Simulation summary

HSE06 gives a Lu substitutional on Ba in cubic BaFeO3 (1 out of 8) a density of electronic states g(E) within roughly 0.4 eV on either side of the Fermi level of 0.094 states/eV per atom, a total spin magnetic moment of the cell of 33 μB and a largest on-site spin moment of 3.703 μB.

PBEsol predicts that Nb4NiPt3 in Fmm2 has a ΔHf of -0.53 eV atom⁻¹.

PBEsol predicts that HgMgPd2Sr in F222 has a volume per atom of 21.7 Å³/atom.

r2SCAN predicts that neutral O in an interstitial position in Al2Au2Y in I4/mmm (25-atom supercell) has a density of electronic states g(E) within roughly 0.4 eV on either side of the Fermi level of 0.418 states/eV per atom.

PBEsol predicts that Be2CdSSe2 in Cc has a volume per atom of 19.0 Å³/atom.

MACE-MPA-0 (machine-learned potential) predicts that Ir2LaSbSn in P4/nmm (remark: without LO-TO splitting) has a highest-frequency Γ mode without LO–TO splitting of 214 cm-1.

PBEsol gives the In2Sn2Sr3(100) surface in Immm (d_slab = 11.4 Å) a density of electronic states g(E) within roughly 0.2 eV on either side of the Fermi level of 0.868 states/eV per atom.

r2SCAN gives neutral H in an interstitial position in FeO8RuSr4 in Cmmm (28-atom supercell) a maximum displacement of a host atom from its unrelaxed position of 0.279 Å.

HSE06 gives Ta7Ni6 in R-3m (remark: doubtful: it includes the strain energy of another functional's geometry) a ΔHf of -0.20 eV atom⁻¹.

r2SCAN+rVV10 gives anti-CdI2-type Ti2O in P-3m1 a density of electronic states g(E) within roughly 0.4 eV on either side of the Fermi level of 0.357 states/eV per atom.

HSE06 predicts that the (110) surface of Ta4VMo in P4/mmm (9.0 Å film) (remark: doubtful) has a density of electronic states g(E) within roughly 0.2 eV on either side of the Fermi level of 0.762 states/eV per atom.

PBEsol predicts that a Pt substitutional on Rh in BiF6Rh in R-3 (1 out of 4) has a calculated max. energy gap near EF of 0.314 eV and a calculated occupied-unoccupied gap of 0.314 eV.